Computed values

Crystal & Symmetry & Case & Method & Work function [eV] \\
\hline
TiTaNbIr & F-43m & (110) surface, 6.7 Å film & r2SCAN+SOC & 4.5 \\